Calculated properties

DFT-PBE gives a (11-20) slab of rhombohedral Na1 S2 Yb1 [R-3m, No. 166] (7.8 Å slab) (remark: 4f levels left out) an E_vac − E_CBM of 2.5 eV.

DFT-PBEsol predicts that the (11-20) surface of wurtzite SiGe [P63mc] (7.9 Å film, hydrogen-capped) has an E_vac − E_CBM of 3.1 eV.

DFT (LDA) predicts that a (11-20) slab of trigonal Al1 As1 Ga1 N1 [P3m1, No. 156] (5.3 Å slab) has an E_vac − E_CBM of 4.4 eV.

HSEsol predicts that a sheet of BiBr3 has an E_vac − E_CBM of 4.1 eV.

HSE03 predicts that a (100) slab of tetragonal Hg2 Mg1 S2 Se1 [I-4m2, No. 119] (6.3 Å slab) has an E_vac − E_CBM of 4.1 eV.

revPBE+D3(BJ) gives a sheet of Al2 Ga1 In3 Se6 (remark: doubtful) an E_vac − E_CBM of 3.9 eV.

DFT-PBE gives the (110) surface of CaSO4 [F-43m] (9.1 Å film) an E_vac − E_CBM of 2.6 eV.

HSE06@PBE predicts that a (110) film of S1 Se1 Sn1 (slab thickness ca. 8 Å, Miller indices {100} in the underlying cubic lattice, O substitution at the outermost S positions) has an E_vac − E_CBM of 5.0 eV.

DFT-r2SCAN predicts that the (11-20) surface of CdZnO2 [P3m1] (13.5 Å film) has an E_vac − E_CBM of 4.8 eV.

DFT-r2SCAN gives a (001) slab of cubic sodium hydride [Fm-3m, No. 225] (21.5 Å slab) an E_vac − E_CBM of 0.6 eV.

DFT (LDA) predicts that the (11-20) surface of InGaSb2 [P3m1] (6.8 Å film) has an E_vac − E_CBM of 4.4 eV.

PBE0@PBE predicts that a sheet of monoclinic ordered Sb2Se0.5Te2.5 [Cm, No. 8] (2-layer slab) (remark: doubtful) has an E_vac − E_CBM of 4.2 eV.